Calculated properties

Formula & Case & Method & Remark & Result \\
\hline
perovskite (BaZrO$_{3}$)_8 containing 2 substitutional Ca at Ba positions & Pmm2 (No. 25), one unstressed SQS cell, pseudocubic setting with a ≤ b ≤ c & DFT (LDA) & not checked against measurements; the perovskite cell's tilts and polarity may come from its cation order; includes local shifts around the defects & average polar shift of Zr in the a direction 0.000 angstrom; average polar displacement of Zr along b 0.000 angstrom; average Zr polar off-centering along c 0.040 angstrom \\
perovskite SrZrO3 with 4 Ca for Sr in 8 formula units & one quasi-random cell, stress-free, space group Pm, pseudocubic axes a ≤ b ≤ c & DFT-PBEsol & not checked against measurements; the perovskite cell's tilts and polarity may come from its cation order; includes local shifts around the defects & average polar shift of Zr in the a direction 0.000 angstrom; average polar displacement of Zr along b 0.006 angstrom; average Zr polar off-centering along c 0.007 angstrom \\
RP-type layered perovskite Sr$_{3}$Zr$_{2}$O$_{7}$ & (001) film at 0% biaxial strain, space group Cmc21, the ideal Ruddlesden-Popper cell's axes a ≤ b & DFT (LDA) & not checked against measurements & average polar shift of Zr in the a direction 0.020 angstrom; average polar displacement of Zr along b 0.020 angstrom; average Zr polar off-centering along c 0.000 angstrom; ionic polarisation using formal charges 6.9 μC/cm² \\
perovskite (BaZrO$_{3}$)_8 containing 1 substitutional Ca at Ba positions & stress-free, space group Pm, pseudocubic axes a ≤ b ≤ c & DFT (LDA) & not checked against measurements; includes local shifts around the defects & average polar shift of Zr in the a direction 0.000 angstrom; average polar displacement of Zr along b 0.045 angstrom; average Zr polar off-centering along c 0.023 angstrom \\